ordered In0.75Al0.25Sb (space group P-43m), hydrogen interstitial | HSE | ε(+/−) − Ev 0.58 eV | Ec − ε(+/−) 0.26 eV